Calculated properties

According to HSE06-D3(BJ)//r²SCAN+rVV10, a neutral S atom on As's site in bare GaAs(111)B-(2×2) (1.66 nm² cell) (remark: r2SCAN+rVV10 missed its lab check; includes a rearrangement of the surface) has an energy change on moving the substituent from the fifth atomic layer to an adatom's place (negative if favourable) of -0.20 eV and a surface segregation energy from the fifth atomic layer to an adatom-bearing site (negative if favourable) of -0.75 eV.